Simulation summary

molybdenum on the Si sublattice at the Σ11 (113)[1-10] symmetric tilt grain boundary in fluorite CoSi2, number of solute atoms per unit GB area = 1.07 nm⁻² by RPBE (remark: not checked against measurements) -> segregation energy from the same sort of site in bulk CoSi2 (negative if bound) (most stable site) -0.22 eV